Calculated properties

Calculations on the formation of SiIN(CH3)2* and an adsorbed iodine atom from SiI2N(CH3)2* on silicon-terminated C49-type TiSi2(021) (Miller indices for a < c < b) with harmonic transition-state theory on RPBE//rev-vdW-DF2 yield a log10 of the forward rate constant in s⁻¹ (200 °C) of 11.3, a log10 of the forward rate constant in s⁻¹ (300 °C) of 11.6, a log10 of the forward rate constant in s⁻¹ (400 °C) of 11.7 and a log10 of the backward rate constant in s⁻¹ (300 °C, per site at unit coverages) of 3.0.
Calculations on loss of one O atom from adsorbed MoOI2 to the surface, forming MoI2* and O*, on Si-terminated Mo3Si(110) with harmonic transition-state theory on r²SCAN+rVV10//rev-vdW-DF2 (remark: the same calculation in rev-vdW-DF2 missed its lab check on barriers; the saddle has no imaginary mode on a rigid slab) yield a log10 of the forward rate constant in s⁻¹ (200 °C) of 2.9, a log10 of the forward rate constant in s⁻¹ (300 °C) of 4.6, a log10 of the forward rate constant in s⁻¹ (400 °C) of 5.7 and a log10 of the backward rate constant in s⁻¹ (300 °C, per site at unit coverages) of 7.2.
With harmonic transition-state theory on r²SCAN+rVV10//rev-vdW-DF2, we obtain for CH3O* → CH3* + O* on Al/Ni-terminated NiAl(110) (remark: the same calculation in rev-vdW-DF2 missed its lab check on barriers) a log10 of the forward rate constant in s⁻¹ (200 °C) of -2.8, a log10 of the forward rate constant in s⁻¹ (300 °C) of 0.0, a log10 of the forward rate constant in s⁻¹ (400 °C) of 2.0 and a log10 of the backward rate constant in s⁻¹ (300 °C, per site at unit coverages) of -3.8.
With harmonic transition-state theory on rev-vdW-DF2, we obtain for the surface reaction CH3C(C)C(CH)CH3* + O* ⟶ CH3C(C)C(C)CH3* + OH* on the Ru(10-11) slab (remark: this method missed its lab check on barriers) a log10 of the forward rate constant in s⁻¹ (200 °C, per site at unit coverages) of -0.2, a log10 of the forward rate constant in s⁻¹ (300 °C, per site at unit coverages) of 2.1, a log10 of the forward rate constant in s⁻¹ (400 °C, per site at unit coverages) of 3.8 and a log10 of the backward rate constant in s⁻¹ (300 °C, per site at unit coverages) of 2.4.
Calculations on the reaction SiICH3* → CH3* + SiI* on Si-terminated tetragonal MoSi2(112) with harmonic transition-state theory on rev-vdW-DF2 (remark: this method missed its lab check on barriers; the surface itself rearranges) yield a log10 of the forward rate constant in s⁻¹ (200 °C) of 0.4, a log10 of the forward rate constant in s⁻¹ (300 °C) of 2.6, a log10 of the forward rate constant in s⁻¹ (400 °C) of 4.1 and a log10 of the backward rate constant in s⁻¹ (300 °C, per site at unit coverages) of 0.9.
Calculations on loss of one F atom from adsorbed SiH2F to the surface, forming SiH2* and F*, on Si-terminated NiSi2(111) with harmonic transition-state theory on optB88-vdW//rev-vdW-DF2 (remark: the same calculation in rev-vdW-DF2 missed its lab check on barriers) yield a log10 of the forward rate constant in s⁻¹ (200 °C) of 3.0, a log10 of the forward rate constant in s⁻¹ (300 °C) of 4.6, a log10 of the forward rate constant in s⁻¹ (400 °C) of 5.7 and a log10 of the backward rate constant in s⁻¹ (300 °C, per site at unit coverages) of 4.5.
With harmonic transition-state theory on r²SCAN+rVV10//rev-vdW-DF2, we obtain for the reaction Rh(MeCp)* → Rh* + (MeCp)* on Rh(111) (remark: the same calculation in rev-vdW-DF2 missed its lab check on barriers; DFT didn't follow the whole path; the slab's lower magnetic state isn't used) a log10 of the forward rate constant in s⁻¹ (200 °C) of 2.2, a log10 of the forward rate constant in s⁻¹ (300 °C) of 3.8, a log10 of the forward rate constant in s⁻¹ (400 °C) of 5.0 and a log10 of the backward rate constant in s⁻¹ (300 °C, per site at unit coverages) of 5.4.
Calculations on the Langmuir–Hinshelwood step MoF5* + B* → MoF4* + BF* on the (110) surface of Mo precovered with 23.2 B per nm² (1.12 nm² cell) with harmonic transition-state theory on optB88-vdW//rev-vdW-DF2 (remark: the same calculation in rev-vdW-DF2 missed its lab check on clean surfaces' barriers; a ligand has nearly left the adsorbed molecule; the barrier may be too high, as the path starts above the reactants' lowest state; only an estimate, as no saddle converged) yield a log10 of the forward rate constant in s⁻¹ (200 °C, per site at unit coverages) of -1.0, a log10 of the forward rate constant in s⁻¹ (300 °C, per site at unit coverages) of 1.5 and a log10 of the forward rate constant in s⁻¹ (400 °C, per site at unit coverages) of 3.2.
With harmonic transition-state theory on RPBE//rev-vdW-DF2, we obtain for the reaction Ni(acac)* + H* → Ni* + Hacac* on Ni(111) (Hacac: acetylacetone (enol), acac: acetylacetonate) (remark: the saddle is only one stage's, and another may be higher; DFT didn't follow the whole path) a log10 of the forward rate constant in s⁻¹ (200 °C, per site at unit coverages) of -12.0, a log10 of the forward rate constant in s⁻¹ (300 °C, per site at unit coverages) of -7.9, a log10 of the forward rate constant in s⁻¹ (400 °C, per site at unit coverages) of -5.0 and a log10 of the backward rate constant in s⁻¹ (300 °C, per site at unit coverages) of 8.0.
With harmonic transition-state theory on RPBE//rev-vdW-DF2, we obtain for the elementary step cyclo[CCH2CH2CHCCHCH2CH]* + O* -> cyclo[CCCH2CH2CCHCH2CH]* + OH* on the Ir(111) surface a log10 of the forward rate constant in s⁻¹ (200 °C, per site at unit coverages) of -0.1, a log10 of the forward rate constant in s⁻¹ (300 °C, per site at unit coverages) of 2.3, a log10 of the forward rate constant in s⁻¹ (400 °C, per site at unit coverages) of 3.9 and a log10 of the backward rate constant in s⁻¹ (300 °C, per site at unit coverages) of 1.4.
With harmonic transition-state theory on RPBE//rev-vdW-DF2, we obtain for the reaction AlClF2* → AlF2* + Cl* on Al-terminated RuAl(100) a log10 of the forward rate constant in s⁻¹ (200 °C) of 3.1, a log10 of the forward rate constant in s⁻¹ (300 °C) of 4.9, a log10 of the forward rate constant in s⁻¹ (400 °C) of 6.1, a log10 of the backward rate constant in s⁻¹ (300 °C, per site at unit coverages) of 8.5 and a log10 of the reaction probability per collision from the gas (300 °C) of 0.0.
Calculations on the dissociation of adsorbed Al(CH3CH(CH2)CH3)Br into adsorbed Al(CH3CH(CH2)CH3) and adsorbed Br on the Al-terminated Al3Ti(110) surface with harmonic transition-state theory on r²SCAN+rVV10//rev-vdW-DF2 (remark: the same calculation in rev-vdW-DF2 missed its lab check on barriers) yield a log10 of the forward rate constant in s⁻¹ (200 °C) of 10.4, a log10 of the forward rate constant in s⁻¹ (300 °C) of 10.8, a log10 of the forward rate constant in s⁻¹ (400 °C) of 11.0 and a log10 of the backward rate constant in s⁻¹ (300 °C, per site at unit coverages) of 12.4.
Calculations on the reaction Ta(cyclo[CCHCHCHCH])* → Ta* + cyclo[CCHCHCHCH]* on N-terminated ε-TaN(10-11) with harmonic transition-state theory on r²SCAN+rVV10//rev-vdW-DF2 (remark: the same calculation in rev-vdW-DF2 missed its lab check on barriers; a much lower path may exist) yield a log10 of the forward rate constant in s⁻¹ (200 °C) of -14.2, a log10 of the forward rate constant in s⁻¹ (300 °C) of -9.4, a log10 of the forward rate constant in s⁻¹ (400 °C) of -5.9 and a log10 of the backward rate constant in s⁻¹ (300 °C, per site at unit coverages) of 0.2.
Calculations on the reaction Ni(tmeda)* → Ni* + tmeda* on Ni/Si-terminated NiSi(111) (tmeda: tetramethylethylenediamine) with harmonic transition-state theory on r²SCAN+rVV10//rev-vdW-DF2 (remark: the same calculation in rev-vdW-DF2 missed its lab check on barriers) yield a log10 of the forward rate constant in s⁻¹ (200 °C) of 3.4, a log10 of the forward rate constant in s⁻¹ (300 °C) of 5.3, a log10 of the forward rate constant in s⁻¹ (400 °C) of 6.6 and a log10 of the backward rate constant in s⁻¹ (300 °C, per site at unit coverages) of 9.7.
With harmonic transition-state theory on RPBE//rev-vdW-DF2, we obtain for the reaction ScBr* → Sc* + Br* on Al/Sc-terminated Al3Sc(111) a log10 of the forward rate constant in s⁻¹ (200 °C) of 1.2, a log10 of the forward rate constant in s⁻¹ (300 °C) of 3.1, a log10 of the forward rate constant in s⁻¹ (400 °C) of 4.5 and a log10 of the backward rate constant in s⁻¹ (300 °C, per site at unit coverages) of 11.8.
Calculations on the reaction AlCpCl2* → AlCl2* + (Cp)* on Al-terminated γ-TiAl(110) with harmonic transition-state theory on r²SCAN+rVV10//rev-vdW-DF2 (remark: the same calculation in rev-vdW-DF2 missed its lab check on barriers; the slab's lower magnetic state isn't used) yield a log10 of the forward rate constant in s⁻¹ (200 °C) of 8.5, a log10 of the forward rate constant in s⁻¹ (300 °C) of 9.3, a log10 of the forward rate constant in s⁻¹ (400 °C) of 9.8, a log10 of the backward rate constant in s⁻¹ (300 °C, per site at unit coverages) of 10.0 and a log10 of the reaction probability per collision from the gas (300 °C) of 0.0.